Calculated properties

formula; system; theory; remark; result
fluorine-passivated Si(100)-2×1 surface with one fluorine atom on each dimer atom; "etch step F2(g) → F (on a further Si and a further Si) + F (on the site's neighbour Si), with the surface's Si-Si parted (the first reaction of F2 near the C-Si back bond of (*Si)2(*SiF)CF; C in place of the reacting Si atom), in-plane cell area of 1.18 nm²"; r²SCAN+rVV10; -; scissile F–F bond length in the transition-state geometry 1.43 Å
Si0.5Ge0.5(100) 2×1 with a single F bonded to each dimer atom; "etch step F2(g) → F (on a further Si) + F (on its neighbour Ge and a further Si), with the surface's Ge-Si parted (the first reaction of F2 near the Ge-Ge back bond of (*Ge)GeF3; once the site has reacted with 2 F2), cell area 1.22 nm²"; r²SCAN+rVV10; "one random arrangement of the alloy; the saddle may be that of another motion"; "F–F distance at the saddle point, bond broken by the reaction 1.40 Å; lower-bound estimate of the imaginary harmonic frequency at the transition state 88 cm⁻¹"